Calculations on AuPd9Ta2 (space group P4/mmm) with DFT-r2SCAN yield a nearest neighbours (Ta–Pd) of 2.65 Å, a nearest neighbours (Pd–Pd) of 2.75 Å and a nearest neighbours (Pd–Au) of 2.79 Å.